First-principles data

- gaseous AgCl(C2H4), name: chloro(ethylene)silver: binary-encounter-Bethe (BEB) theory on G0W0 levels//ωB97X-D3(BJ) (remark: not checked against measurements) electron collisional ionisation rate coefficient in a Maxwellian plasma with kT_e = 2 eV 5.1e-16 m³/s, electron collisional ionisation rate coefficient in a Maxwellian plasma with kT_e = 3 eV 3.8e-15 m³/s, electron collisional ionisation rate coefficient in a Maxwellian plasma with kT_e = 5 eV 2.3e-14 m³/s, electron collisional ionisation rate coefficient in a Maxwellian plasma with kT_e = 10 eV 1.1e-13 m³/s
- 3C-SiC (F-43m) with S on 3.12% of the C sites (1.5×10²¹ cm⁻³), periodic array of neutral dopants, at the undoped r2SCAN lattice, no spin-orbit coupling: LAK on r2SCAN geometries (remark: the same calculation in HSE06 missed its lab check) calculated doping-induced change in the separation of the host-like conduction and valence band edges -0.147 eV
- amorphous Ga-Zn-O with Ga:Zn = 2:1, O atom (bonded to 2 Ga and 2 Zn; to 1 Ga and 2 Zn without the defect; 3.80 Å from the defect) at an O vacancy with one H 2.5 Å away (charge -1; as H on metal; the missing O was bonded to 2 Ga and 2 Zn; the metals nearest to the vacant site are Zn at 1.6 Å, Ga at 2.1 Å, Ga at 2.2 Å, Zn at 2.4 Å and Ga at 3.6 Å): r2SCAN (remark: such values missed their lab check; a learned potential made the glass; metals trap two of the electrons) ¹⁷O C_Q -3.22 MHz, asymmetry parameter η of the electric field gradient tensor 0.29
- F-substituted (2.2 N per nm², 3 F per N removed) AlN(10-10) with one F atop each top Al and one H atop each top N, surface unit cell of 0.93 nm²: RPBE//r2SCAN+rVV10 (remark: a rebuilt layer, which a real surface needn't reach) E_vac(modified) − E_vac(unmodified), each relative to the potential deep in the slab 0.26 eV
- a-SiO2 slab with a surface OH concentration of 4.1 per nm², reaction O-H* + O-Al(OiPr)2* → (O)2Al(OiPr)* + iPrOH (later ligand exchange; following O-H* + Al(OiPr)3 → O-Al(OiPr)2* + iPrOH; the grafted Al is bonded to one O and one OH of the surface), 1.45 nm² surface cell: r2SCAN+rVV10 (remark: one patch of a glass that a learned potential made; charges from the smooth valence density) atoms-in-molecules (Bader) charge on the reacting aluminum in the activated complex 2.48 e
- amorphous In-Zn-O with In:Zn = 2:1, O atom (neighbours In at 2.03 Å (which has 4 O), In at 2.05 Å (4 O), In at 2.17 Å (6 O); 2.59 Å from the defect) at an O vacancy (charge +2; the missing O was bonded to 4 In; nearest metals In at 2.4 Å, In at 2.5 Å, In at 2.5 Å, In at 2.7 Å and Zn at 3.5 Å), spectrum broadened by 1 eV, photon energies calibrated using the experimental ZnO peak: LAK with a full core hole on r2SCAN geometries (remark: not checked against measurements; a learned potential made the glass) absolute height of the 1st of 4 peaks in the oxygen K-edge absorption spectrum 0.69 Mb, absolute height of the 2nd of 4 peaks in the oxygen K-edge absorption spectrum 0.90 Mb, absolute height of the 3rd of 4 oxygen K-edge absorption peaks 0.53 Mb, σ_abs at the 4th of 4 O K-edge maxima 0.40 Mb
- O-covered Ir(111) (0.25 ML, fcc sites, 2×2), Ti atom (bonded to 4 Br, and to O and Ir of the surface) of intact adsorbed TiBr4, adsorbate coverage of 0.98 per nm²: r2SCAN+rVV10 (remark: at best metastable, as a reacted form is lower; a bond of the surface opens) shortest Ti-Br bond distance 2.35 angstrom, length of the longest titanium–bromine bond 2.60 angstrom, Ti(adsorbate)-O(surface) bond distance 1.71 angstrom, Ti(adsorbate)-Ir(surface) bond distance 3.24 angstrom, Δz above the uppermost heavy atom of the adsorbate-free surface 1.6 angstrom
- amorphous indium gallium zinc oxide with an atomic ratio of In:Ga:Zn = 3:1:1, O atom (bonded to 3 In and 1 Zn; 3.07 Å from the defect) at an O vacancy with one H 2.2 Å away (charge -1; as H on metal; the missing O was bonded to 2 In and 1 Zn; the metals nearest to the vacant site are In at 1.6 Å, Zn at 1.7 Å, In at 2.4 Å, Ga at 3.3 Å and In at 3.5 Å): r2SCAN (remark: not checked against measurements; a learned potential made the glass; it may ionize in a larger cell; metals trap two of the electrons, and in HSE06 such forms are almost never as stable as charge +1; without the cell's charged background, about 0.2 eV higher per unit of positive charge; with the core hole its sign may differ) O 1s XPS binding energy shift (initial-state approximation) referenced to the mean of all O sites in the defect-free film 0.37 eV, initial-state chemical shift of the O 1s XPS binding energy from the same atom's defect-free value 0.00 eV
- CuCl(110) facet, ligand transfer Cl* + Hdmae → dmae* + HCl (dmae = 2-dimethylaminoethoxide), which hands dmae to a top Cu atom (originally bonded to 3 Cl), surface unit cell of 1.60 nm²: HSE06-D3(BJ)//r2SCAN+rVV10 (remark: r2SCAN+rVV10 missed its lab check on barriers; a bond has opened before the start, over an unknown barrier; a lower path may exist; the saddle may be that of another motion; the whole slab distorted, so it may not be the real surface) relative energy of the transition state, with the separated reactants as zero 1.05 eV, reverse barrier height referenced to the adsorbed products -0.02 eV
- ordered In0.75Al0.25As [P-43m, #215], substitutional Ir on the Al site, ordered alloy: HSE06 emission linewidth at 300 K for hole capture by the 0 charge state 0.21 eV
- otherwise clean InP(110), reaction C2H5* + H* → C2H6(g) (recombinative desorption) at two top atoms that face each other across a trough (In-C2H5 and P-H), 1.47 nm² cell: RPBE//r2SCAN+rVV10 (remark: r2SCAN+rVV10 missed its lab check on barriers) forward reaction barrier, Ea,fwd 1.11 eV, Eb,rev referenced to the adsorbed products 1.90 eV
- fcc Cu Σ9 (114)[1-10] symmetrical tilt grain boundary with Si impurity, solute concentration at the boundary of 1 atom/1.08 nm²: RPBE (remark: only its sign in r2SCAN was checked against measurements) Rice-Wang strengthening energy per solute atom (positive = strengthening, negative = embrittling), solute left at its as-cleaved site -0.07 eV
- first transition state in the aqueous cleavage of the Si-Si bond of SiH(OSiH3)(SiH3)-SiH3 (a cluster model of silicon's native oxide) by OH⁻ with N(CH3)4⁺, 3 further explicit waters, etchant at 1 mol/L, its parts already together, associative path; at this point: Si-O forms and H transfer: B3LYP-D4/C-PCM d(Si–Si) for the bond to the leaving group 2.341 angstrom, magnitude of the imaginary frequency ν‡ 484 1/cm, silicon–oxygen separation along the forming bond 2.566 angstrom, ∠(forming bond, bond to LG) 77 degrees
- monoclinic ZrO2 [P21/c], Si on Zr's site next to Si on Zr's site, charge +1, spin 1/2, about C1 symmetry, nucleus: Si with 4 O at 1.64 to 1.66 Å, part of the defect, 2.89 Å from the atom with the most spin: r2SCAN on HSE06 geometries N↑ − N↓ in the atom's Voronoi cell -0.005 electrons
- nucleophilic cleavage of the Si–O bond of SiF3–OTi(OH)3, a molecular model of titanium silicate, by the F⁻ ion in water, microsolvated by 3 extra waters, 1 mol/L etchant, associative route, not the most favorable path found: LC-ωPBE-D3(BJ)/SMD//B3LYP-D4 (remark: this method missed its lab check; the metal has fewer neighbors than in many solids, so may react far more easily than its film; the metal may hold too few waters; forms with a further bridge, which can be much lower, were left out) Δ‡G at 25 °C (greatest increase from the reactants or any preceding local minimum) 52.5 kJ mol⁻¹
- amorphous Ga-Zn oxide (Ga:Zn = 1:2), Ga atom (with a share of the trapped electrons; neighbours O at 1.84, 1.88 and 1.92 Å; nearest metal Zn at 2.53 Å; 1.54 Å from the defect) at an O vacancy (charge 0; the missing O was bonded to 2 Ga and 2 Zn; nearest metals Ga at 1.5 Å, Zn at 1.5 Å, Ga at 1.9 Å, Zn at 2.9 Å and Ga at 3.5 Å): HSE06 on r2SCAN geometries (remark: such values missed their lab check; a learned potential made the glass; the sign means little, as η is near 1) nuclear quadrupole coupling constant C_Q of ⁷¹Ga 14.9 MHz, asymmetry parameter η of the electric field gradient tensor 0.93
- one extra Au atom in organosilicate glass (SiCOH) with a 1:1 methyl:Si ratio, energetically preferred site of each cell, arithmetic mean over cells: DD-PBE0 on r2SCAN geometries (remark: not checked against measurements; the glass is a bond-switching model; this method may prefer other sites) transition level ε(2+/1+) measured from the VBM 1.61 eV, transition level ε(1+/0) measured from the VBM 4.89 eV
- amorphous indium gallium zinc oxide with an atomic ratio of In:Ga:Zn = 3:1:2, In atom (bonded to 6 O; 3.78 Å from the defect) at two interstitial H from a split H2 (charge 0; as one H on metal and a hydroxyl; the metals nearest to either H are Zn at 1.6 Å, Zn at 1.9 Å, Ga at 2.3 Å, Zn at 2.5 Å and In at 2.7 Å): r2SCAN (remark: not checked against measurements; a learned potential made the glass; includes a lasting rearrangement of the glass; with the core hole its sign may differ) In 1s XPS binding energy shift (initial-state approximation) referenced to the mean of all In sites in the defect-free film -0.25 eV, initial-state chemical shift of the In 1s XPS binding energy from the same atom's defect-free value -0.32 eV
- HfZrO4 [Pc], W on Hf's site next to interstitial H, net spin 1 μB at charge +2 and 2 μB at charge +1, in a metastable form at charge +1: HISS (remark: the pair isn't bound at some charges; the host also self-traps holes; such barriers missed their lab check, and real ones can be far lower) ΔEb for h⁺ capture (Marcus), initial charge state +1 1.78 eV
- rutile SnO2 [P42/mnm, #136], Zn–Nb complex (Zn_{Sn}–Nb_{Sn}), charge 0, spin 1/2, about Cs symmetry, nucleus: Sn with 6 O at 2.00 to 2.17 Å, 2.17 Å from the atom with the most spin: HSE06 (remark: the isotropic part lacks core polarization) ¹¹⁹Sn isotropic hyperfine parameter 116 MHz, ¹¹⁹Sn dipolar hyperfine coupling T (A∥ = a_iso + 2T) 6.22 MHz
- amorphous In-Ga-O with In:Ga = 1:5, mean spectrum of 64 random O atoms, undefected, smeared by 1 eV, with the energy correction that puts the ZnO peak at its measured position: LAK with a full core hole on r2SCAN geometries (remark: not checked against measurements; a learned potential made the glass) peak photoabsorption cross section in the single-peaked O K-edge spectrum 1.08 Mb
- reaction HfCpCl3* + H* → HfCl3* + CpH* on Hf/N-terminated HfN(100): harmonic transition-state theory on optB88-vdW//rev-vdW-DF2 (remark: the same calculation in rev-vdW-DF2 missed its lab check on barriers; the saddle is only one stage's, and another may be higher; DFT didn't follow the whole path) log10 k_fwd (s⁻¹ per site, unit coverages) at 200 °C -2.8, log10 k_fwd (s⁻¹ per site, unit coverages) at 300 °C -0.1, log10 k_fwd (s⁻¹ per site, unit coverages) at 400 °C 1.9, common logarithm of the rate constant of the back reaction in s⁻¹ per site, at 300 °C and unit coverages 9.5
- the gas-phase dissociative ionization e⁻ + BCl2(NC4H8) → BCl(NC4H8)⁺ + Cl + 2 e⁻, ligand: pyrrolidino: B2GP-PLYP-D3(BJ)//ωB97X-D3(BJ) (remark: not checked against measurements) 0 K thermochemical threshold energy 11.29 eV
- hydroxylated monoclinic HfO2(-111) slab carrying 2.3 bridging and 2.3 terminal OH groups per square nanometer, band of the bend of CH bonded to two C and Ru (mixed with the C-C stretch of CH bonded to two C and Ru; the highest in wavenumber of 4 such; one mode per cell) at the reacting site after the step O-H* + Ru(EtCp)(dmpd) → O-Ru(EtCp)* + Hdmpd (dmpd = 2,4-dimethylpentadienyl), 1.3 nm² supercell: rev-vdW-DF2 (remark: such values missed their lab check in r2SCAN+rVV10; the product may have lower forms) harmonic frequency ω 1439 1/cm